YNiAl4 in Cmcm, r2SCAN structure, axes a < c < b / LAK + Boltzmann transport with a constant mean free path (remark: not checked against measurements) / [ρ(B) − ρ(0)]/ρ(0) (orbital, B ⊥ J, mean of three axes, Bλ = 100 T nm) 1.9 % / [ρ(B) − ρ(0)]/ρ(0) (orbital, B ⊥ J, mean of three axes, Bλ = 1000 T nm) 46 % / orbital Δρ/ρ (B ∥ I, three-axis average, Bℓ = 100 T nm) 1.2 % / orbital Δρ/ρ (B ∥ I, three-axis average, Bℓ = 1000 T nm) 19 %
HfO2(-111) (monoclinic, hydroxylated, 2.3 terminal OH nm⁻² + 2.3 bridging OH nm⁻²), Si atom (in C3H9Si; bonded to 3 C, and to O of the surface) of the adsorbed product of the step O-H* + SiMe3Cl → O-SiMe3* + HCl, adsorbed at a surface density of 0.76 × 10¹⁴ per cm² / r2SCAN ΔSCF on r2SCAN+rVV10 geometries (remark: its lab check passed, but had no case like this; the product may have lower forms) / Si 2p3/2 core-level binding energy (CLBE, from the surface's pre-adsorption vacuum level, aligned to one measured peak) 105.39 eV
H interstitial defect in the vicinity of the nitrided SiO2/4H-SiC{0001} polar-face interface, in a-SiO2 at a distance of 3.5 Å from interface 1, where the 4H-SiC (0001) Si face meets nitrided SiO2, attached to 1 O when q = +1 and 1 Si when q = -1 / HISS (remark: one site in one model; its depth differs with its charge; the same calculation in HSE06 missed its lab check) / defect effective U parameter centered on charge state 0 -1.18 eV
the gas-phase dissociative ionization e⁻ + furan → C4H3O⁺ (SMILES [c]1ccoc1) + H + 2 e⁻ / r2SCAN-D4//ωB97X-D3(BJ) / thermodynamic threshold energy at 0 K 13.66 eV
aqueous-phase ligand exchange [Ga(H3SiO4)(H2O)5]²⁺ + H3SiO4⁻ → [Ga(H3SiO4)2(H2O)4]⁺ + H2O, ligand, in any protonation state: silicate / r2SCAN-D4/SMD//B3LYP-D4 with 12 explicit outer waters (remark: the same calculation in ωB97M-V/SMD missed its lab check; the method's mean absolute error on like measurements is 1.9 log units) / lg K for complex formation at 25 °C 4.2
CH3NCH2 adsorbed on Si-terminated HfSi(210) (axes b < c < a) / rev-vdW-DF2 / zero-point energy change on adsorption (ΔZPE) 0.03 eV / net charge of the adsorbed species by Bader analysis -1.17 e / work function shift on adsorption at 1 adsorbate per 1.07 nm² -0.51 eV / ω_max of the adsorbate (harmonic) 3013 cm^-1
erbium-doped zinc blende AlN, 33.3 at.% on the cation sublattice, zero external stress, random alloy modelled by one Al32Er16N48 SQS / r2SCAN+rVV10 / effective CN of Al 4.0 / mean interatomic distance from Al to its bonded neighbors 1.920 angstrom / effective CN of Er 4.0 / mean interatomic distance from Er to its bonded neighbors 2.205 angstrom / effective CN of N 3.5 / mean interatomic distance from N to its bonded neighbors 1.966 angstrom
amorphous Ga-Zn-O with Ga:Zn = 2:1, Ga atom (bonded to 4 O; 3.72 Å from the defect) at an O vacancy holding one H (charge +1; as H on metal; the missing O was bonded to 2 Ga and 1 Zn; nearest metals Ga at 1.8 Å, Zn at 2.2 Å, Ga at 2.8 Å, Ga at 3.1 Å and Ga at 3.3 Å) / r2SCAN meta-GGA (remark: such values missed their lab check; a learned potential made the glass; the sign means little, as η is near 1) / ⁷¹Ga NMR quadrupolar coupling parameter C_Q 21.1 MHz / EFG tensor asymmetry 0.95